formula, case, method, remark, energy barrier for permeation from the gas phase to the highest saddle point on the most favourable path through the glass [eV], "diffusion barrier (highest point on the lowest-barrier path through the glass, relative to the lowest-energy site) [eV]"
amorphous SiO2 of low density, "one CO2 molecule, at one cell's bottleneck, in a ring of 12 Si and 12 O atoms, centred 2.91 Å from the nearest atom of the undisturbed glass, closest contact O to O 2.93 Å", r2SCAN on r2SCAN+rVV10 geometries, "not checked against measurements; the glass is a bond-switching model; one of the path's saddles is unconfirmed, so the barrier may be too low; the top is approximate, as no saddle converged", -0.08, 0.11